DFT results

4H-SiC (P63mc), Al on Si's site next to Al on Si's site, 4H polytype, charge 0, spin 1, on the quasi-cubic site of Si and the quasi-cubic site of Si, about Cs symmetry, nucleus: Si with 4 C at 1.84 to 1.89 Å, 1.84 Å from the atom with the most spin by HSE (remark: the ground state is unsure; probably depends on the cell's size; the isotropic part lacks core polarization) → isotropic HFCC of ²⁹Si 15.3 MHz, ²⁹Si anisotropic HFCC A_aniso (A∥ = A_iso + 2A_aniso) -0.66 MHz
Si-I, Co interstitial paired with a substitutional In dopant, charge 0, spin 1, about C3v symmetry, nucleus: Si with 4 Si at 2.36 to 2.39 Å and 1 Co at 2.73 Å, 2.73 Å from the atom with the most spin, mean of 3 alike by r2SCAN on HSE06 geometries (remark: the isotropic part lacks core polarization) → isotropic HFCC of ²⁹Si -7.69 MHz, ²⁹Si anisotropic HFCC A_aniso (A∥ = A_iso + 2A_aniso) 0.81 MHz